{"formula": "bixbyite In₂O₃", "sg": "Ia3̄", "case": "v_{In} center, In site, CN = 6 (O), d_avg = 2.19 Å, M = 2 μB (q = +1), 1 μB (q = 0)", "xc": "HISS", "remark": "the same atoms are lower as another defect; such values missed their lab check", "full width at half maximum of the emission band at 0 K for electron capture at charge +1 [eV]": 0.50}
{"formula": "m-HfO₂", "case": "Ruᵢ center, M_tot = 1 μ_B at q = +1, M_tot = 0 μ_B at q = 0", "xc": "DFT-r2SCAN", "remark": "the host also self-traps holes; such values missed their lab check", "FWHM at 0 K of the luminescence from hole capture by a centre of charge 0 [eV]": 0.45}